Computed values

rVV10 run on C26H26S2 (space group P-1), under an applied pressure of 4 GPa finished: electron effective mass = 2.09 electron masses
r2SCAN meta-GGA run on Cr-Co compound Cr8Co (space group I4/mmm), biaxially strained by +1.5% in the (001) plane (remark: doubtful) finished: strain normal to the (001) plane = -0.911 %
GFN1-xTB (tight binding) run on tungsten sulfide WS2 (space group R-3m) finished: elastic constant C13 = 19.33 GPa, elastic constant C33 = 95.02 GPa, elastic constant C44 = 14.89 GPa, Poisson's ratio (Hill average) = 0.240
DFT-LDA run on Ti-Mn-Pt compound TiMn2Pt (space group P4/mmm), spin spiral, turn angle 90° finished: largest spin moment on one atom = 1.747 μB, energy relative to the parallel start = -2.494 meV per Mn atom